- amorphous HfO2 with 6.7 OH/nm², reaction HfCl4 → HfCl3* + Cl* at a full inhibitor layer of butylamine (bound by BuNH2 + OH* → C4H10N* + H2O; 4.2 per nm²), less one molecule per cell,, 1.19 nm² cell, gas at 10 Pa: transition-state theory on HSE06-D3(BJ)//r²SCAN+rVV10 (remark: not checked against measurements; an unconfirmed saddle; one patch of a glass that a learned potential made; with estimated vibrations) log10 of the rate constant of the reaction from the adsorbed state in s⁻¹ (250 °C) 8.8
- amorphous SiO2 with 4.1 OH/nm², reaction Mo(CO)6 → Mo(CO)5* + CO at a full inhibitor layer of butanoic acid (bound by nPrCOOH + OH* → C4H7O2* + H2O; 3.4 per nm²), less one molecule per cell,, 1.45 nm² cell, gas at 10 Pa: transition-state theory on ωB97M-V//r²SCAN+rVV10 (remark: not checked against measurements; one patch of a glass that a learned potential made; the slab has a lower form; with estimated vibrations) log10 of the rate constant of the reaction from the adsorbed state in s⁻¹ (250 °C) -0.3
- a-Si3N4 slab terminated by NH2 (4.3 nm⁻²) and NH (4.3 nm⁻²), reaction N-H* + Ru(EtCp)2 → N-Ru(EtCp)* + EtCpH (Ru(EtCp)2 = bis(ethylcyclopentadienyl)ruthenium) at a full inhibitor layer of pivalic acid (bound by tBuCOOH + NH2* → C5H9O2* + NH3; 3.4 per nm²), 1.16 nm² cell, gas at 10 Pa: transition-state theory on ωB97M-V//r²SCAN+rVV10 (remark: not checked against measurements; a structure isn't fully relaxed; from a constrained structure, not a true saddle; its edge-sharing tetrahedra may be unusually reactive; one patch of a glass that a learned potential made; the slab has a lower form; with estimated vibrations) log10 of the rate constant of the reaction from the adsorbed state in s⁻¹ (250 °C) -82.4
- bare W(110), reaction Mo(NtBu)2(NMe2)2 → Mo(NtBu)2(NMe2)* + NMe2* (Mo(NtBu)2(NMe2)2 = bis(tert-butylimido)bis(dimethylamido)molybdenum) at a full inhibitor layer of butylphosphonic acid (bound by BuPO3H2 → PC4H10O3* + ½ H2; 5.4 per nm²), 1.48 nm² cell, gas at 10 Pa: transition-state theory on optB88-vdW//r²SCAN+rVV10 (remark: not checked against measurements; a surface atom is drawn up, over an unknown barrier; from a constrained structure, not a true saddle; its electronic state is in doubt; with estimated vibrations) log10 of the rate constant of the reaction from the adsorbed state in s⁻¹ (250 °C) -95.3
- amorphous Al2O3 with 7.2 OH/nm², reaction O-[C4H12NSi]* + MoO2Cl2 → O-MoOCl2(O[C4H12NSi])* at a full inhibitor layer of bis(dimethylamino)dimethylsilane (bound by SiMe2(NMe2)2 + H* → SiC4H12N* + C2H7N; 1.8 per nm²), 1.11 nm² cell, gas at 10 Pa: transition-state theory on rev-vdW-DF2//r²SCAN+rVV10 (remark: not checked against measurements; one patch of a glass that a learned potential made; the slab has a lower form; with estimated vibrations) log10 of the rate constant of the reaction from the adsorbed state in s⁻¹ (400 °C) -1.6